Computed values

At the r2SCAN with HSE06 band edges level, F on As's site in cubic BAs (F-43m) (in the growth that favours it most, with chemical potentials relative to the elements of -3.92 eV for F and 0 eV for As) (remark: not checked against measurements) shows an E_form at the VBM (q = +1) of 4.66 eV, an E_form at the VBM (q = 0) of 5.30 eV, an E_form at the VBM (q = -1) of 6.43 eV and a formation energy with the Fermi level at midgap of 5.30 eV.